formula  space group  system  functional  remark  result
CuAg3Si2Se6  P1  at 1 GPa  r2SCAN meta-GGA  -  lowest optical phonon at the zone centre (negative if imaginary) 22.44 cm⁻¹
AuCuIn$_2$O$_4$  P$\bar{6}$m2  at 4 GPa  DFT (PBEsol)  -  lowest optical phonon at the zone centre (negative if imaginary) 31.01 cm⁻¹
Mg2Pd  I4/mmm  -  optB86b-vdW  -  lowest optical phonon at the zone centre (negative if imaginary) 168.3 cm⁻¹
ordered In$_{0.25}$Al$_{0.25}$Ga$_{0.5}$Te$_{0.25}$Se$_{0.75}$  Cm  +1.6% biaxial strain in the (100) plane  PET-MAD-S 1.6+D3(BJ) (machine-learned potential)  -  lowest optical phonon at the zone centre (negative if imaginary) 48.83 cm⁻¹
Cu3Au-type Ni$_3$In  -  +1.2% uniaxial strain along [001]  MACE-MPA-0 (machine-learned potential)  -  lowest optical phonon at the zone centre (negative if imaginary) 113.3 cm⁻¹
ZnGeO$_3$  Amm2  +2.4% uniaxial strain along [010], other dimensions held  r2SCAN meta-GGA  -  lowest optical phonon at the zone centre (negative if imaginary) 92.56 cm⁻¹; mean electronic relative permittivity 3.125; long-wavelength refractive index (mean over directions) 1.768
CrS  P6$_3$/mmc  -  DFT (PBEsol)  not the ground state  lowest optical phonon at the zone centre (negative if imaginary) 190.1 cm⁻¹
MnSeF  P3m1  -  r2SCAN+rVV10  -  lowest optical phonon at the zone centre (negative if imaginary) 151.6 cm⁻¹
SrCu$_2$O$_3$  Pmmn  -0.5% uniaxial strain along [001]  MACE-MPA-0 (machine-learned potential)  -  lowest optical phonon at the zone centre (negative if imaginary) 16.48 cm⁻¹
wurtzite GaN  P6$_3$mc  +2.25% shear strain between [1-100] and [11-20]  DFT-LDA  -  lowest optical phonon at the zone centre (negative if imaginary) 135.9 cm⁻¹
Bi3FeO  Pm-3m  on the lattice of Bi3GaO  DFT (PBEsol)  -  lowest optical phonon at the zone centre (negative if imaginary) -87.66 cm⁻¹
RbCsTl2BrCl3  Pm  -  PET-OMAD-S (machine-learned potential)  -  lowest optical phonon at the zone centre (negative if imaginary) 20.45 cm⁻¹
Ba2SrO3  P-3m1  -  DFT-LDA  -  lowest optical phonon at the zone centre (negative if imaginary) 61.49 cm⁻¹
YSF  Pnma  -3% biaxial strain in the (001) plane  DFT (PBEsol)  -  lowest optical phonon at the zone centre (negative if imaginary) 43.62 cm⁻¹; mean electronic relative permittivity 4.737; long-wavelength refractive index (mean over directions) 2.176
V$_2$O$_5$  P$\bar{1}$  -2% uniaxial strain along [100]  HSE06+D3(BJ)  -  lowest optical phonon at the zone centre (negative if imaginary) 79.70 cm⁻¹
CuIn$_3$P$_2$S$_2$  P$\bar{4}$m2  -  SevenNet-l3i5 (machine-learned potential)  -  lowest optical phonon at the zone centre (negative if imaginary) 57.23 cm⁻¹